Simulation summary

hafnium silicide (HfSi2) (Cmcm, #63), free-standing wire, 0.58 nm across and running along [001],, 6 atoms per repeat, as Hf2Si4, 300 K, current along the wire
functional: RPBE on rescaled r²SCAN geometries
remark: not checked against measurements; a lower magnetic state may have been missed
ballistic quantum conductance at ΔEF = -0.2 eV: 3.22 G₀
ballistic quantum conductance at ΔEF = -0.1 eV: 4.92 G₀
ballistic quantum conductance at ΔEF = +0.1 eV: 5.00 G₀
ballistic quantum conductance at ΔEF = +0.2 eV: 4.94 G₀

Pd-Al compound Pd2Al3 (P-3m1, #164), free-standing wire, 0.63 nm across and running along [0001],, 10 atoms per repeat, as Al6Pd4, 300 K, current along the wire
functional: r2SCAN
remark: not checked against measurements; gapped, so only thermal carriers conduct and the value is very unsure
G_ball: 0.0174 G₀
area-specific ballistic conductance G_bal/A: 0.0044 ×10¹⁵ S/m²
ratio of ballistic conductance per cross-sectional area to that of the bulk: 0.0100
conductivity relative to bulk at the same constant relaxation time: 0.0036